Calculated properties

La$_2$Ru$_5$Si$_4$ [Fmmm] / optB88-vdW / N(E) within ~0.4 eV of E$_F$ 0.366 states/eV per atom